CaYRh2 (P4/mmm) by r2SCAN → length of lattice vector a 3.402 Å, unit-cell parameter c 6.859 Å, ρ_calc 7.003 g cm⁻³, average nearest-neighbor distance 2.926 Å, minimum nearest-neighbour distance 2.896 Å
Bi1 Sc6 Se3 (P21/m) by r2SCAN → length of lattice vector a 11.32 Å, lattice parameter b 3.874 Å, unit-cell parameter c 11.50 Å, ρ_calc 5.232 g cm⁻³, average nearest-neighbor distance 2.685 Å, β angle of the conventional unit cell 115.7 deg